DFT results

According to rev-vdW-DF2//r2SCAN+rVV10, the reaction OH* + aniline → NHPh* + H2O on hydroxylated α-cristobalite SiO2(101) (4.9 single silanols/nm²) (1.63 nm² supercell) (remark: r2SCAN+rVV10 missed its lab check on barriers) has an activation barrier (from the adsorbed state) of 1.65 eV and a transition-state energy (relative to the separated reactants) of 0.88 eV. According to HSE06-D3(BJ)//r2SCAN+rVV10 with a CCSD(T) cluster correction, the etch step (*Si)(*SiH)2SiF + HF(g) + H2O(g) → (*SiH)2SiF2 + *SiH + H2O(g) (HF breaking the Si-Si back bond, with H2O as the proton's relay) on Si(110) surface with each topmost Si atom bonded to one H atom (1.25 nm² surface cell) (remark: r2SCAN+rVV10 missed its lab check on barriers; a higher saddle may lie on the way; the saddle covers only part of the step) has an activation barrier (from the adsorbed state) of 1.67 eV, a transition-state energy (relative to the separated reactants) of 0.98 eV and a reverse barrier (from the adsorbed products) of 2.12 eV.